First-principles data

With r²SCAN, we obtain for Cr2FeNi (Cmm2) an energy above hull (E_hull) of 155 meV per atom, a cohesion energy of 3.97 eV/atom, a D(E_F) of 0.77 per eV per atom, a γ_band of 7.32 mJ/(mol K²) and a ρ_calc of 7.51 g/cc. With r2SCAN+rVV10 with HSE06 band edges, we obtain for Cmc21 Gd3GaO6(110) on P4/nmm BiOF(001) (remark: 4f levels left out; this method missed its lab check) a conduction band offset of Gd3GaO6 with respect to BiOF of 1.97 eV. Calculations on Zr3AuZn8 (R3m) with r²SCAN yield an asymptotic Curie temperature of 251 K, a spin stiffness D of 450 meV Å² and an exchange stiffness constant of 1.6 pJ/m. With r2SCAN+rVV10, we obtain for the 197Au Mössbauer spectrum of AuGe3Te4 (Amm2) a quadrupole splitting ΔE_Q of Au of 0.27 mm/s, an electric field gradient V_zz at Au of 2.46 ×10²¹ V/m² and an electric field gradient asymmetry η at the gold nucleus of 0.33. Calculations on Cs3Fe2F9 (P6_3/mmc, no. 194) with r2SCAN with spin–orbit coupling yield a magnetic anisotropy energy density of 0.022 MJ/m³ and a magnetocrystalline energy of 0.017 meV per magnetic atom. Calculations on Ni9Ga2Sb (P4/mmm, no. 123) with r2SCAN with spin–orbit coupling yield a magnetic anisotropy energy density of -0.086 MJ/m³ and a magnetocrystalline energy of -0.0093 meV per magnetic atom. With r2SCAN with spin–orbit coupling, we obtain for CrWMoO6 (P-31c) a W orbital moment for magnetization along [1 −1 0] of -0.032 μ_B. With r2SCAN with spin–orbit coupling, we obtain for MnAu2Zn2 (C2/m, no. 12) a magnetic anisotropy energy density of 0.53 MJ/m³ and a magnetocrystalline energy of 0.26 meV per magnetic atom. Calculations on the InAlP2 (110)/TiSb interface with r2SCAN with HSE06 band edges (remark: this method failed its lab check) yield a Schottky barrier to the conduction band of 0.83 eV and a Schottky barrier to the valence band of 1.40 eV. With r²SCAN, we obtain for Zr4CuGa (P4/mcc) (remark: metallic, and in good metals electrons carry most of the heat) a compressional wave velocity of 4.59 km s⁻¹, a v_t of 1.96 km s⁻¹, an average elastic wave velocity v_m of 2.22 km s⁻¹, a Debye temperature θ_D of 244 K and a κ_ph,min of 0.65 W/(m·K). Calculations on Nb on the Ti site in Ruddlesden-Popper Ca3Ti2O7 with DD-RSH-CAM (remark: further charges may be stable) yield a trap depth E_c − E_t (+1/0) of 0.43 eV. In experiments on Y (P63/mmc), the C66 is 24.7 GPa (hcp, 300 K). Calculations on α-yttrium with optB86b-vdW yield a second-order elastic constant C66 of 25.9 GPa. With r²SCAN, we obtain for RuIn3 (P4_2/mnm, no. 136) an effective mass of the electron polaron of 0.87 m_0 and a polaron effective mass m_p* (holes) of 0.37 m_0. With r²SCAN, we obtain for Ir-193 Moessbauer spectrometry of La6Ir4Pd (I-42m, no. 121) a quadrupole splitting ΔE_Q of Ir of -2.85 mm/s, an electric field gradient V_zz at Ir of -18.0 ×10²¹ V/m² and an electric field gradient asymmetry η at the iridium nucleus of 0.40. Calculations on Ti on the Al site in dehydroxylated pyrophyllite (Al2Si4O11) (P-1, no. 2) (in the growth that favours it most) with r2SCAN+rVV10 with HSE06 band edges yield a formation energy with the Fermi level at midgap of 0.30 eV. With r2SCAN+rVV10, we obtain for C12H11HgI2N9O (P-1, no. 2) an electric field gradient V_zz at Hg of -37.3 ×10²¹ V/m², an electric field gradient asymmetry η at the mercury nucleus of 0.17, a size of the Hg NMR quadrupolar coupling C_Q of 349 MHz and a highest Hg NQR frequency of 175 MHz.